Calculations on a free-standing 2D crystal of Hf1 Pt1 S2 Se2 in Pm (N = 2 layers) with PBE+D3(BJ) yield a cleavage energy of 0.5 J/m2.